Computed values

crystal; system; functional; Xe–F distance [angstrom]
gaseous XeF⁻; singlet, in loosely held pieces, anion of: xenon monofluoride; ωB97X-D3(BJ); 3.026
gaseous XeF⁺; singlet, cation of: xenon monofluoride; ωB97X-D3(BJ); 1.855